Calculated properties

Within AM05, a neutral Sn-on-Hf antisite in Hf2Sn2S7Se (Cm) (24-atom cell) is found to have a computed widest DOS gap near the Fermi level E<sub>F</sub> of 0.332 eV and a computed electronic gap between occupied and empty levels of 0.332 eV.
Within optB88-vdW, monoclinic AlBN<sub>2</sub>(010) surface (No. 8) (film 4.0 angstroms in thickness) is found to have an ionization potential (IP) of 4.97 eV.
Within SevenNet-l3i5 (machine-learned potential), the (001) surface of hexagonal La2O3 (P-3m1) (18.1 Å film) is found to have a surface energy γ of 0.63 J m-2.
tetragonal CrZrN<sub>2</sub>(110) surface (No. 123) (film 8.8 angstroms in thickness) was studied in DFT (PBEsol), where its surface energy γ equals 1.33 J m-2.